[HSEsol] PbSeO3, two-dimensional (2D) nanosheet: calculated band gap = 4.9 eV
[PW91] NaRuO2 (R-3m, No. 166): calculated band gap = 0.0 eV
[HSE03] PtPdTe4(010) surface (P2_1/c, No. 14), 9.9 Å thick layer: calculated band gap = 0.0 eV
[r2SCAN] 2H-SiGe(11-20) surface, 5.9 Å layer with hydrogen surface passivation: calculated band gap = 2.5 eV [measured: Si0.5Ge0.5 (alloy, amorphous): optical gap 1.45 eV (film, hydrogenated a-Si,Ge:H, about 50 at.% Ge, glow discharge, Tauc plot)]